Calculated properties

## bare Ag(111) substrate, ordered monolayer of the alkyne C6H10 (R-C≡CH → RCC* + ½ H2, R = butyl), coverage 3.97 molecules nm⁻², 2 per surface cell
BEEF-vdW on rev-vdW-DF2 geometries results
remark: this kind of calculation missed its lab check; such changes were mostly too negative
coating-induced work function change: -1.29 eV

## Ta-terminated (0001) face of θ-TaN, ordered monolayer of the amine C6H7N (R-NH2 → RNH2*, R = phenyl), coverage 3.36 molecules nm⁻², 1 per surface cell
optB88-vdW on rev-vdW-DF2 geometries results
remark: this kind of calculation missed its lab check; such changes were mostly too negative; noisy by about 0.05 eV; a ring has leant over, and binds through its carbons
coating-induced work function change: -2.55 eV

## pristine TiN(100), ordered monolayer of the phosphonic acid C12H24F3O3P (R-PO(OH)2 → RPO3H* + ½ H2, R = 12,12,12-trifluorododecyl), coverage 3.2 molecules nm⁻², 2 per surface cell
BEEF-vdW on rev-vdW-DF2 geometries results
remark: this kind of calculation missed its lab check; such changes were mostly too negative
coating-induced work function change: 1.60 eV

## bare Ru(0001) substrate, ordered monolayer of the phosphonic acid C12H27O3P (R-PO(OH)2 → RPO3H* + ½ H2, R = dodecyl), coverage 3.17 molecules nm⁻², 1 per surface cell
r2SCAN+rVV10 on rev-vdW-DF2 geometries results
remark: this kind of calculation missed its lab check; such changes were mostly too negative
coating-induced work function change: -2.07 eV

## bare Rh(111) substrate, ordered monolayer of the thiol C11H25NS (R-SH → RS* + ½ H2, R = 11-aminoundecyl), coverage 4.6 molecules nm⁻², 2 per surface cell
optB88-vdW on rev-vdW-DF2 geometries results
remark: this kind of calculation missed its lab check; such changes were mostly too negative; noisy by about 0.05 eV
coating-induced work function change: -2.42 eV

## hydroxylated monoclinic HfO2(001), with 7.6 bridging OH per nm², ordered monolayer of the aminosilane C10H17NSi (O-H* + R-SiMe2(NMe2) → O-SiMe2R* + HNMe2, R = phenyl), 2.53 molecules per nm², 2 per cell
optB88-vdW on rev-vdW-DF2 geometries results
remark: this kind of calculation missed its lab check; such changes were mostly too negative
coating-induced work function change Δφ from the vacuum level shift under flat-band conditions: -0.48 eV

## bare Cu(110), ordered monolayer of the thiol C4H10S (R-SH → RS* + ½ H2, R = butyl), 3.72 molecules per nm², 1 per cell
rev-vdW-DF2 results
remark: this kind of calculation missed its lab check; without the metal adatoms that real thiolates bind; such changes were mostly too negative; a thicker slab binds a little more weakly
coating-induced work function change: -0.78 eV

## pristine GaN(10-10), ordered monolayer of the sulfonic acid C4H10O3S (R-SO3H → RSO3* + H*, R = butyl, H* on a surface anion), coverage 3.04 molecules nm⁻², 1 per surface cell
rev-vdW-DF2 results
remark: this kind of calculation missed its lab check; such changes were mostly too negative
coating-induced work function change Δφ from the vacuum level shift under flat-band conditions: -0.23 eV

## bare tetragonal SrTiO3(001), TiO2-ended, ordered monolayer of the phosphonic acid C4H11O3P (R-PO(OH)2 → RPO3H* + H*, R = butyl, H* on a surface anion), coverage 2.2 molecules nm⁻², 2 per surface cell
rev-vdW-DF2 results
remark: this kind of calculation missed its lab check; such changes were mostly too negative
coating-induced work function change Δφ from the vacuum level shift under flat-band conditions: -0.67 eV

## bare Ir(111) substrate, ordered monolayer of the sulfonic acid C6H6O3S (R-SO3H → RSO3* + ½ H2, R = phenyl), coverage 5.24 molecules nm⁻², 2 per surface cell
r2SCAN+rVV10 on rev-vdW-DF2 geometries results
remark: this kind of calculation missed its lab check; such changes were mostly too negative
coating-induced work function change: -3.59 eV

## pristine MgO(100), ordered monolayer of the amine C12H27N (R-NH2 → RNH2*, R = dodecyl), coverage 4.55 molecules nm⁻², 2 per surface cell
BEEF-vdW on rev-vdW-DF2 geometries results
remark: this kind of calculation missed its lab check; such changes were mostly too negative
coating-induced work function change Δφ from the vacuum level shift under flat-band conditions: -1.48 eV

## bare Ta(110) substrate, ordered monolayer of the alcohol C18H38O (R-OH → RO* + ½ H2, R = octadecyl), coverage 4.35 molecules nm⁻², 1 per surface cell
BEEF-vdW on rev-vdW-DF2 geometries results
remark: this kind of calculation missed its lab check; such changes were mostly too negative
coating-induced work function change: -2.34 eV

## bare Pt(111) substrate, ordered monolayer of the sulfonic acid C10H5F17O3S (R-SO3H → RSO3* + ½ H2, R = 1H,1H,2H,2H-perfluorodecyl), coverage 3.75 molecules nm⁻², 1 per surface cell
r2SCAN+rVV10 on rev-vdW-DF2 geometries results
remark: this kind of calculation missed its lab check; such changes were mostly too negative; includes a rearrangement of the surface
coating-induced work function change: -0.54 eV

## bare Al(111) substrate, ordered monolayer of the carboxylic acid C7H5F9O2 (R-COOH → RCOO* + ½ H2, R = 1H,1H,2H,2H-perfluorohexyl), coverage 2.42 molecules nm⁻², 1 per surface cell
optB88-vdW on rev-vdW-DF2 geometries results
remark: this kind of calculation missed its lab check; such changes were mostly too negative; noisy by about 0.05 eV; a thicker slab binds a little more weakly
coating-induced work function change: -0.75 eV

## bare Mo(110) substrate, ordered monolayer of the sulfonic acid C10H5F17O3S (R-SO3H → RSO3* + ½ H2, R = 1H,1H,2H,2H-perfluorodecyl), coverage 2.38 molecules nm⁻², 1 per surface cell
rev-vdW-DF2 results
remark: this kind of calculation missed its lab check; such changes were mostly too negative
coating-induced work function change: -1.37 eV

## bare RuAl(110), ordered monolayer of the thiol C6HF5S (R-SH → RS* + ½ H2, R = pentafluorophenyl), 3.99 molecules per nm², 2 per cell
optB88-vdW on rev-vdW-DF2 geometries results
remark: this kind of calculation missed its lab check; r2SCAN+rVV10's magnetism here may be an artefact; such changes were mostly too negative; noisy by about 0.05 eV; a packing with broken molecules is lower, so the layer may not last
coating-induced work function change: 0.40 eV

## bare monoclinic WO3(001), ordered monolayer of the thiol C6HF5S (R-SH → RS* + H*, R = pentafluorophenyl, H* on a surface anion), 3.69 molecules per nm², 2 per cell
r2SCAN+rVV10 on rev-vdW-DF2 geometries results
remark: this kind of calculation missed its lab check; such changes were mostly too negative; protons moved, so the layer isn't quite the equation's product
coating-induced work function change Δφ from the vacuum level shift under flat-band conditions: -0.24 eV

## pristine AlN(10-10), ordered monolayer of the phosphonic acid C6H7O3P (R-PO(OH)2 → RPO3H* + H*, R = phenyl, H* on a surface anion), coverage 4.32 molecules nm⁻², 2 per surface cell
r2SCAN+rVV10 on rev-vdW-DF2 geometries results
remark: this kind of calculation missed its lab check; such changes were mostly too negative; protons moved, so the layer isn't quite the equation's product; the molecules pull a cation off the surface, and may etch it
coating-induced work function change Δφ from the vacuum level shift under flat-band conditions: -0.23 eV

## bare ZrN(100), ordered monolayer of the phosphonic acid C4H11O3P (R-PO(OH)2 → RPO3H* + ½ H2, R = butyl), 3.18 molecules per nm², 1 per cell
rev-vdW-DF2 results
remark: this kind of calculation missed its lab check; such changes were mostly too negative
coating-induced work function change: 0.21 eV

## bare ZnO(10-10) in the wurtzite structure, ordered monolayer of the thiol C12H10S (R-SH → RS* + H*, R = biphenyl-4-yl, H* on a surface anion), coverage 2.39 molecules nm⁻², 2 per surface cell
r2SCAN+rVV10 on rev-vdW-DF2 geometries results
remark: this kind of calculation missed its lab check; such changes were mostly too negative
coating-induced work function change Δφ from the vacuum level shift under flat-band conditions: -0.62 eV

## bare β-Mo2N(001), ordered monolayer of the amine C4H11N (R-NH2 → RNH2*, R = butyl), coverage 5.54 molecules nm⁻², 1 per surface cell
r2SCAN+rVV10 on rev-vdW-DF2 geometries results
remark: this kind of calculation missed its lab check; r2SCAN+rVV10's magnetism here may be an artefact; such changes were mostly too negative
coating-induced work function change: -2.53 eV

## bare rutile TiO2(110), ordered monolayer of the carboxylic acid C7H6O2 (R-COOH → RCOO* + H*, R = phenyl, H* on a surface anion), 3.49 molecules per nm², 2 per cell
BEEF-vdW on rev-vdW-DF2 geometries results
remark: this kind of calculation missed its lab check; sensitive to the slab's thickness; such changes were mostly too negative
coating-induced work function change Δφ from the vacuum level shift under flat-band conditions: -1.60 eV

## bare Ti(0001) substrate, ordered monolayer of the phosphonic acid C10H6F17O3P (R-PO(OH)2 → RPO3H* + ½ H2, R = 1H,1H,2H,2H-perfluorodecyl), coverage 2.25 molecules nm⁻², 1 per surface cell
BEEF-vdW on rev-vdW-DF2 geometries results
remark: this kind of calculation missed its lab check; r2SCAN+rVV10's magnetism here may be an artefact; such changes were mostly too negative; without spin, though the layer may be magnetic
coating-induced work function change: -0.73 eV

## bare NiAl(110), ordered monolayer of the phosphonic acid C11H26NO3P (R-PO(OH)2 → RPO3H* + ½ H2, R = 11-aminoundecyl), 4.33 molecules per nm², 1 per cell
BEEF-vdW on rev-vdW-DF2 geometries results
remark: this kind of calculation missed its lab check; such changes were mostly too negative
coating-induced work function change: -2.79 eV